We ran HSEsol on AgRbBr$_3$ (space group I4/mmm, tetragonal) (NM calculation) and found that its volume is 29.9 Å³/atom.
When 2H-NbLiS$_2$ (space group P6$_3$/mmc, hexagonal) is calculated with r2SCAN, the theoretical band gap is 0.82 eV.
We ran r2SCAN on VKO$_3$ (space group C2/m, monoclinic) (NM calculation) and found that its ΔE$_f$ is -2.50 eV/atom. Experiment gives VKO3 (orthorhombic, Pbcm) a formation enthalpy of -1170 kJ/mol.
When ordered RbBr$_{0.5}$Cl$_{0.5}$ (space group R$\bar{3}$m, rhombohedral) is calculated with PBE, the theoretical minimum direct energy gap is 4.34 eV.
We ran HSE06 on AlYSiSe (space group P3m1, trigonal) and found that its volume is 23.8 Å³/atom.
When NbSb (space group Cmcm, orthorhombic) is calculated with r2SCAN, the volume is 23.1 Å³/atom.
We ran r²SCAN+U on Mn$_2$NiO$_6$ (space group P$\bar{3}$1m, trigonal) and found that its theoretical band gap is 1.66 eV.
When BaAs$_2$ (space group Pc, monoclinic) is calculated with r²SCAN+rVV10, the magnetization M is 0.00 μB/atom.